Calculated properties

Formula; Space group; System; Theory; Remark; Defect formation enthalpy ΔHf [eV]
GaBSb2; P-4m2, No. 115; neutral B interstitial, 64-atom simulation cell, with respect to the elemental phases; r2SCAN+D3(BJ); doubtful: it includes the strain energy of another functional's geometry; 1.80
BAlAs2; P-4m2, No. 115; neutral Al-on-B antisite defect, 32-atom simulation cell, with respect to the elemental phases; MACE-MPA-0 (machine-learned potential); -; -1.33
AgW3; P2/m, No. 10; neutral Ag-on-W antisite defect (site 2 of 2), 24-atom supercell, Ag-rich conditions; GGA-PBE; -; 1.64
CaHfAg2Sn4; P4/mmm; neutral Ag vacancy (next to 4 Ca and 8 Sn), 32-atom cell, from the pure elements; PET-OMAD-S (machine-learned potential); -; 0.25
zinc telluride; Imm2, No. 44; neutral missing Zn atom, -3% biaxial (110) strain, 32-atom supercell, Te-rich conditions; GGA-PBE; -; 1.16
Hg2MgN2; P-3m1, No. 164; neutral missing Hg atom, 35-atom simulation cell, with respect to the elemental phases; MACE-MPA-0 (machine-learned potential); -; 0.88
WZrSb2Cl2; P-6m2; neutral W-on-Sb antisite, 24-atom cell, from the pure elements; vdW-DF2; doubtful: it includes the strain energy of another functional's geometry; 0.26
Zn2NCl; P3m1; neutral Cl vacancy, under +2% of biaxial strain in the (0001) plane (on the ordered crystal's own axes), 36-atom cell, from the pure elements; PBE+D3(BJ); -; 2.77
TaTi3Si8; Cm, No. 8; neutral missing Si atom (site 1 of 6), 24-atom simulation cell, with respect to the elemental phases; revPBE; -; 0.18
AlInPSb; R3m, No. 160; neutral Sb-on-P antisite defect, 28-atom simulation cell, with respect to the elemental phases; PET-MAD-S 1.6 (machine-learned potential); -; 0.75
CuPt-ordered GaP0.5As0.5; R3m, No. 160; neutral missing Ga atom (next to 1 As and 3 P), 28-atom simulation cell, with respect to the elemental phases; SCAN; doubtful: it includes the strain energy of another functional's geometry; 4.51
cubic elpasolite cesium sodium yttrium fluoride; -; neutral Na interstitial, 30-atom simulation cell, with respect to the elemental phases; LDA; doubtful: it includes the strain energy of another functional's geometry; 1.86
SnAl3; I4/mmm, No. 139; neutral missing Sn atom, 32-atom supercell, Al-rich conditions; PET-MAD-S 1.6 (machine-learned potential); -; 0.76
WZr4C5; R-3m, No. 166; neutral missing C atom (site 2 of 3), 30-atom simulation cell, with respect to the elemental phases; PET-OMat-S (machine-learned potential); -; 1.12
orthorhombic magnesium silicon nitride; -; neutral Si-on-Mg antisite defect, 32-atom simulation cell, with respect to the elemental phases; PET-OMat-S (machine-learned potential); -; 3.91
Ge5Sn; P2/m, No. 10; neutral missing Sn atom, 24-atom supercell, Ge-rich conditions; MACE-MPA-0 (machine-learned potential); -; 1.80
AuGaGeSe4; I-4; neutral Se vacancy, 35-atom cell, from the pure elements; r²SCAN; doubtful: it includes the strain energy of another functional's geometry; 1.54
ordered Hf0.5Zr0.5O2; I41/a, No. 88; neutral Li interstitial, 24-atom simulation cell, with respect to the elemental phases; LDA; doubtful: it includes the strain energy of another functional's geometry; 1.42
SnInAg6; P4/mmm, No. 123; neutral missing Ag atom (next to 8 Ag and 4 In), 32-atom simulation cell, with respect to the elemental phases; PET-OMAD-S (machine-learned potential); -; 0.62
Na6S5O; P31m, No. 157; neutral missing S atom (site 2 of 3), 36-atom simulation cell, with respect to the elemental phases; PET-OMat-S (machine-learned potential); -; 0.55
AlGa3In2N6; P3m1, No. 156; neutral missing Ga atom (site 1 of 3), 36-atom simulation cell, with respect to the elemental phases; r²SCAN; -; 7.47
ordered Zr0.75Ti0.25O2; I-42m, No. 121; neutral O interstitial, 24-atom simulation cell, with respect to the elemental phases; GGA-PBEsol; -; 1.61
Ir2TiWO8; Immm, No. 71; neutral missing O atom (next to 1 Ir, 1 Ti and 1 W), 24-atom simulation cell, with respect to the elemental phases; GGA-PBE; doubtful: it includes the strain energy of another functional's geometry; 3.61
Sn4S4Se3Te; P3m1, No. 156; neutral Sn-on-S antisite defect (site 3 of 4), 36-atom simulation cell, with respect to the elemental phases; PET-OMAD-S (machine-learned potential); doubtful: it includes the strain energy of another functional's geometry; 1.28
WTaS4; P-6m2, No. 187; neutral missing W atom, 24-atom simulation cell, with respect to the elemental phases; LDA; doubtful: it includes the strain energy of another functional's geometry; 6.52
GST124; R-3m, No. 166; neutral Te-on-Sb antisite defect, 28-atom simulation cell, with respect to the elemental phases; PET-OMat-S (machine-learned potential); -; -0.14
ε-ditungsten carbide; -; neutral C interstitial, 27-atom supercell, C-rich conditions; r²SCAN; -; 1.40
Ga3PO7; R3m; neutral O interstitial, 33-atom cell, from the pure elements; r²SCAN; -; 2.32
BiSb3Te6; Cm, No. 8; neutral missing Te atom (site 6 of 6), 30-atom simulation cell, with respect to the elemental phases; PBE+D3(BJ); -; 1.87
ordered Ge0.25Si0.75O2; Cmmm, No. 65; neutral missing O atom (site 2 of 3), 24-atom simulation cell, with respect to the elemental phases; MACE-MPA-0 (machine-learned potential); -; 6.99
Na3InO2; Pmmm, No. 47; neutral missing O atom (next to 2 In and 4 Na), 24-atom simulation cell, with respect to the elemental phases; r²SCAN; -; 1.46
SnSiO4; Cmmm; neutral O vacancy (4-fold site), 24-atom cell, from the pure elements; GGA-PBE; -; 3.22